Computed values

tetragonal niobium dioxide (101) deposited on trigonal zirconium diselenide (0001) by r2SCAN+rVV10 with HSE06 band edges -> valence offset (film less substrate) -0.59 eV, conduction offset (film less substrate) 0.08 eV
Pca21 ZrO2(110) on F-43m CdS(110) by r2SCAN+rVV10 with HSE06 band edges -> valence offset (film less substrate) -1.30 eV, conduction offset (film less substrate) 2.10 eV